First-principles data

bare α-quartz SiO2(0001), closed by siloxane bridges, etch step (*O)4Si + HF(g) → (*O)3SiF + *OH (HF breaking the Si-O back bond), 1.44 nm² cell
functional: rev-vdW-DF2//r2SCAN+rVV10
remark: r2SCAN+rVV10 missed its lab check on barriers; a higher saddle may lie on the way
intrinsic activation energy (relative to the adsorbed reactant): 1.78 eV
ΔE_TS (relative to the separated reactants): 1.56 eV
reverse activation energy from an intermediate: 0.52 eV

otherwise clean Si(001)-2×1, reaction GeH3* → GeH2* + H* (decomposition of an adsorbed fragment; the group's H moves to a surface Si atom that is three or more bonds from its site, and its Ge atom bonds to a surface Si atom that is two bonds from its site) at the two atoms of one dimer (Si-GeH3 and Si-H), 2.36 nm² cell
functional: RPBE//r2SCAN+rVV10
remark: r2SCAN+rVV10 missed its lab check on barriers; a lower path may exist; its electronic state is in doubt; the path was followed in a higher electronic state
activation energy E_a: 0.91 eV
E_a,rev: 1.35 eV